DFT results

1. scheelite-type CaSeO₄: r²SCAN+rVV10 formation energy per atom -1.88 eV per atom [experimental value: CaSeO4 (phase not stated): formation enthalpy -265.25 kcal/mol (298 K)]
2. gurimite (Ba₃V₂O₈): r²SCAN+rVV10 formation energy per atom -3.20 eV per atom